DFT results

formula & system & theory & remark & result \\
\hline
Fe–Hf pair (neutral atoms, isolated) & lowest electronic state found, relative to the separated-atom limit & scalar-relativistic CCSD(T) & not checked against measurements; lacks spin-orbit coupling, which matters here; less sure, as one determinant describes the pair poorly & interatomic potential energy U(r) at r = 1.1 Å 67.91 eV; interatomic potential energy U(r) at r = 1.2 Å 38.23 eV; interatomic potential energy U(r) at r = 1.3 Å 20.50 eV; interatomic potential energy U(r) at r = 1.5 Å 4.309 eV; interatomic potential energy U(r) at r = 1.8 Å -1.442 eV \\
Cr–Sb pair (neutral atoms, isolated) & lowest electronic state found, relative to the separated-atom limit & scalar-relativistic r2SCAN & not checked against measurements & interatomic potential energy U(r) at r = 2.2 Å -1.014 eV; interatomic potential energy U(r) at r = 2.4 Å -1.595 eV \\
Ag–La pair (neutral atoms, isolated) & lowest electronic state found, relative to the separated-atom limit & scalar-relativistic r2SCAN & not checked against measurements & interatomic potential energy U(r) at r = 0.35 Å 9567.1 eV; interatomic potential energy U(r) at r = 0.4 Å 6666.7 eV; interatomic potential energy U(r) at r = 0.45 Å 4795.8 eV; interatomic potential energy U(r) at r = 0.5 Å 3527.6 eV; interatomic potential energy U(r) at r = 0.6 Å 1958.6 eV; interatomic potential energy U(r) at r = 0.7 Å 1139.2 eV \\
Co–Pb pair (neutral atoms, isolated) & lowest electronic state found, relative to the separated-atom limit & scalar-relativistic Hartree-Fock & not checked against measurements & interatomic potential energy U(r) at r = 0.35 Å 7867.5 eV; interatomic potential energy U(r) at r = 0.4 Å 5378.2 eV; interatomic potential energy U(r) at r = 0.45 Å 3806.8 eV; interatomic potential energy U(r) at r = 0.5 Å 2753.2 eV; interatomic potential energy U(r) at r = 0.6 Å 1469.3 eV; interatomic potential energy U(r) at r = 0.7 Å 820.8 eV \\
B–Bi pair (neutral atoms, isolated) & lowest electronic state found, relative to the separated-atom limit & scalar-relativistic Hartree-Fock & not checked against measurements; lacks spin-orbit coupling, which matters here & interatomic potential energy U(r) at r = 0.8 Å 149.6 eV; interatomic potential energy U(r) at r = 0.9 Å 94.79 eV; interatomic potential energy U(r) at r = 1 Å 61.68 eV; interatomic potential energy U(r) at r = 1.1 Å 40.82 eV; interatomic potential energy U(r) at r = 1.2 Å 27.19 eV; interatomic potential energy U(r) at r = 1.3 Å 18.05 eV \\
an isolated pair of neutral Mn and Ru atoms & lowest electronic state found, relative to the separate atoms & scalar-relativistic CCSD(T) & not checked against measurements & interatomic potential energy U(r) at r = 1.6 Å 2.710 eV; interatomic potential energy U(r) at r = 1.8 Å 0.617 eV; interatomic potential energy U(r) at r = 2 Å -0.586 eV \\
an isolated pair of neutral C and I atoms & lowest electronic state found, relative to the separate atoms & scalar-relativistic ωB97M-V & not checked against measurements & interatomic potential energy U(r) at r = 0.5 Å 695.0 eV; interatomic potential energy U(r) at r = 0.6 Å 400.5 eV; interatomic potential energy U(r) at r = 0.7 Å 242.0 eV; interatomic potential energy U(r) at r = 0.8 Å 153.6 eV; interatomic potential energy U(r) at r = 0.9 Å 100.4 eV; interatomic potential energy U(r) at r = 1 Å 65.88 eV \\
an isolated pair of neutral Sb and La atoms & lowest electronic state found, relative to the separate atoms & scalar-relativistic LDA & not checked against measurements & interatomic potential energy U(r) at r = 0.35 Å 10222.5 eV; interatomic potential energy U(r) at r = 0.4 Å 7109.4 eV; interatomic potential energy U(r) at r = 0.45 Å 5080.2 eV; interatomic potential energy U(r) at r = 0.5 Å 3715.2 eV; interatomic potential energy U(r) at r = 0.6 Å 2031.8 eV; interatomic potential energy U(r) at r = 0.7 Å 1212.0 eV \\
Na–Cd pair (neutral atoms, isolated) & lowest electronic state found, relative to the separated-atom limit & scalar-relativistic CCSD(T) & not checked against measurements & interatomic potential energy U(r) at r = 1.8 Å 4.620 eV; interatomic potential energy U(r) at r = 2 Å 2.481 eV; interatomic potential energy U(r) at r = 2.2 Å 1.315 eV; interatomic potential energy U(r) at r = 2.4 Å 0.662 eV; interatomic potential energy U(r) at r = 2.6 Å 0.300 eV; interatomic potential energy U(r) at r = 2.8 Å 0.106 eV \\
Cu–I pair (neutral atoms, isolated) & lowest electronic state found, relative to the separated-atom limit & scalar-relativistic MP2 & not checked against measurements & interatomic potential energy U(r) at r = 0.3 Å 9366.9 eV; interatomic potential energy U(r) at r = 0.5 Å 2240.6 eV; interatomic potential energy U(r) at r = 0.6 Å 1221.4 eV; interatomic potential energy U(r) at r = 0.8 Å 437.9 eV; interatomic potential energy U(r) at r = 0.9 Å 263.7 eV; interatomic potential energy U(r) at r = 1 Å 159.2 eV \\
Tc–Pd pair (neutral atoms, isolated) & lowest electronic state found, relative to the separated-atom limit & scalar-relativistic LDA & not checked against measurements & interatomic potential energy U(r) at r = 0.3 Å 11530.6 eV; interatomic potential energy U(r) at r = 0.35 Å 7925.7 eV; interatomic potential energy U(r) at r = 0.4 Å 5451.8 eV; interatomic potential energy U(r) at r = 0.45 Å 3861.0 eV; interatomic potential energy U(r) at r = 0.5 Å 2829.3 eV; interatomic potential energy U(r) at r = 0.6 Å 1614.5 eV \\
an isolated pair of neutral Ar and W atoms & lowest electronic state found, relative to the separate atoms & scalar-relativistic LDA & not checked against measurements & interatomic potential energy U(r) at r = 0.3 Å 7701.7 eV; interatomic potential energy U(r) at r = 0.35 Å 5144.0 eV; interatomic potential energy U(r) at r = 0.4 Å 3548.4 eV; interatomic potential energy U(r) at r = 0.45 Å 2491.6 eV; interatomic potential energy U(r) at r = 0.5 Å 1785.3 eV; interatomic potential energy U(r) at r = 0.6 Å 983.0 eV \\
Ti–Xe pair (neutral atoms, isolated) & lowest electronic state found, relative to the separated-atom limit & scalar-relativistic PBE0 & not checked against measurements & interatomic potential energy U(r) at r = 2 Å 5.017 eV; interatomic potential energy U(r) at r = 2.2 Å 2.352 eV; interatomic potential energy U(r) at r = 2.4 Å 1.073 eV; interatomic potential energy U(r) at r = 2.6 Å 0.486 eV; interatomic potential energy U(r) at r = 2.8 Å 0.232 eV; interatomic potential energy U(r) at r = 3 Å 0.129 eV \\
He–Si pair (neutral atoms, isolated) & lowest electronic state found, relative to the separated-atom limit & scalar-relativistic LDA & not checked against measurements & interatomic potential energy U(r) at r = 1.2 Å 3.129 eV; interatomic potential energy U(r) at r = 1.3 Å 1.954 eV; interatomic potential energy U(r) at r = 1.4 Å 1.229 eV; interatomic potential energy U(r) at r = 1.5 Å 0.769 eV; interatomic potential energy U(r) at r = 1.6 Å 0.471 eV; interatomic potential energy U(r) at r = 1.8 Å 0.142 eV \\
Mg–Rb pair (neutral atoms, isolated) & lowest electronic state found, relative to the separated-atom limit & scalar-relativistic MP2 & not checked against measurements & interatomic potential energy U(r) at r = 2.2 Å 3.331 eV; interatomic potential energy U(r) at r = 2.4 Å 2.210 eV; interatomic potential energy U(r) at r = 2.6 Å 1.439 eV; interatomic potential energy U(r) at r = 2.8 Å 0.905 eV; interatomic potential energy U(r) at r = 3 Å 0.545 eV; interatomic potential energy U(r) at r = 3.25 Å 0.268 eV \\
Co–Lu pair (neutral atoms, isolated) & lowest electronic state found, relative to the separated-atom limit & scalar-relativistic r2SCAN & not checked against measurements & interatomic potential energy U(r) at r = 0.7 Å 666.5 eV; interatomic potential energy U(r) at r = 0.8 Å 365.9 eV; interatomic potential energy U(r) at r = 0.9 Å 206.6 eV \\
an isolated pair of neutral Sc and Pb atoms & lowest electronic state found, relative to the separate atoms & scalar-relativistic r2SCAN & not checked against measurements; lacks spin-orbit coupling, which matters here & interatomic potential energy U(r) at r = 1 Å 191.5 eV; interatomic potential energy U(r) at r = 1.1 Å 128.5 eV; interatomic potential energy U(r) at r = 1.2 Å 87.42 eV; interatomic potential energy U(r) at r = 1.3 Å 59.56 eV; interatomic potential energy U(r) at r = 1.4 Å 40.59 eV; interatomic potential energy U(r) at r = 1.5 Å 27.45 eV \\
an isolated pair of neutral Sn atoms & lowest electronic state found, relative to the separate atoms & scalar-relativistic r2SCAN & not checked against measurements & interatomic potential energy U(r) at r = 0.8 Å 708.5 eV; interatomic potential energy U(r) at r = 0.9 Å 452.7 eV; interatomic potential energy U(r) at r = 1 Å 287.8 eV; interatomic potential energy U(r) at r = 1.1 Å 182.3 eV; interatomic potential energy U(r) at r = 1.2 Å 115.9 eV; interatomic potential energy U(r) at r = 1.3 Å 74.34 eV \\
an isolated pair of neutral Na and Cl atoms & lowest electronic state found, relative to the separate atoms & scalar-relativistic PBE0 & not checked against measurements & interatomic potential energy U(r) at r = 0.125 Å 9575.7 eV; interatomic potential energy U(r) at r = 0.15 Å 7046.6 eV; interatomic potential energy U(r) at r = 0.2 Å 4129.8 eV; interatomic potential energy U(r) at r = 0.25 Å 2594.5 eV; interatomic potential energy U(r) at r = 0.3 Å 1731.9 eV; interatomic potential energy U(r) at r = 0.35 Å 1221.3 eV \\
V–Pt pair (neutral atoms, isolated) & lowest electronic state found, relative to the separated-atom limit & scalar-relativistic r2SCAN & not checked against measurements; r2SCAN's free V atom has a configuration that isn't the lowest in CCSD(T); lacks spin-orbit coupling, which matters here & interatomic potential energy U(r) at r = 1 Å 142.4 eV; interatomic potential energy U(r) at r = 1.1 Å 85.85 eV; interatomic potential energy U(r) at r = 1.2 Å 51.24 eV; interatomic potential energy U(r) at r = 1.3 Å 29.46 eV; interatomic potential energy U(r) at r = 1.4 Å 15.97 eV; interatomic potential energy U(r) at r = 1.5 Å 7.679 eV \\
Al–Cu pair (neutral atoms, isolated) & lowest electronic state found, relative to the separated-atom limit & scalar-relativistic r2SCAN & not checked against measurements & interatomic potential energy U(r) at r = 1.1 Å 33.23 eV; interatomic potential energy U(r) at r = 1.2 Å 20.85 eV; interatomic potential energy U(r) at r = 1.3 Å 13.10 eV; interatomic potential energy U(r) at r = 1.4 Å 8.048 eV; interatomic potential energy U(r) at r = 1.5 Å 4.568 eV; interatomic potential energy U(r) at r = 1.6 Å 2.099 eV \\
Ga–Ba pair (neutral atoms, isolated) & lowest electronic state found, relative to the separated-atom limit & scalar-relativistic Hartree-Fock & not checked against measurements & interatomic potential energy U(r) at r = 0.7 Å 819.5 eV; interatomic potential energy U(r) at r = 0.8 Å 496.4 eV; interatomic potential energy U(r) at r = 0.9 Å 305.7 eV; interatomic potential energy U(r) at r = 1 Å 195.6 eV; interatomic potential energy U(r) at r = 1.1 Å 130.3 eV; interatomic potential energy U(r) at r = 1.2 Å 89.36 eV \\
V–Ir pair (neutral atoms, isolated) & lowest electronic state found, relative to the separated-atom limit & scalar-relativistic ωB97M-V & not checked against measurements; lacks spin-orbit coupling, which matters here & interatomic potential energy U(r) at r = 1.6 Å 1.307 eV; interatomic potential energy U(r) at r = 1.8 Å -2.308 eV \\
an isolated pair of neutral As and Pb atoms & lowest electronic state found, relative to the separate atoms & scalar-relativistic ωB97M-V & not checked against measurements; lacks spin-orbit coupling, which matters here & interatomic potential energy U(r) at r = 1.8 Å 4.536 eV; interatomic potential energy U(r) at r = 2 Å 0.107 eV; interatomic potential energy U(r) at r = 2.2 Å -1.523 eV \\